Calculations on the gas-phase dissociative ionization e⁻ + RhCp(CO)(PMe3) → Rh(CO)(PMe3) + Cp⁺ + 2 e⁻ with r2SCAN-D4//ωB97X-D3(BJ) (remark: not checked against measurements) yield a thermodynamic energy threshold E_thr at 0 K of 12.03 eV.
With r2SCAN+rVV10, we obtain for pseudomorphic Ru on monolayer MoS2 (2 monolayers) an electron work function of 4.54 eV, a minimum first-layer–substrate S distance of 2.42 angstrom, a net atomic charge from Bader analysis, per first-layer atom of 0.13 e, a top-layer spin magnetic moment per atom (Hirshfeld, absolute value) of 1.67 μB and a d-band center of the topmost atomic layer (E_F = 0) of -1.36 eV.
With ωB97M-V/SMD//B3LYP-D4 with no outer waters, we obtain for [Ce(H3SiO4)(H2O)7]²⁺ in aqueous solution (dodecahedral, doublet, ligand bound by 1 O, protonated at O ×3; ligand, in any protonation state: silicate) an intrinsic atomic orbital (IAO) charge of the Ce atom of 1.48 e, an IAO fragment charge of the H3SiO4 ligand of -0.50 e, a mean IAO partial charge on the H₂O ligands of 0.15 e, a q_IAO(most positive H) of 0.429 e and a spin population on Ce of 1.01.
Calculations on gaseous Co2(CO)8 (name: dicobalt octacarbonyl) with PBE0-D3(BJ)//ωB97X-D3(BJ) (remark: not checked against measurements) yield a vertical detachment energy of the isomerized anion of 2.81 eV.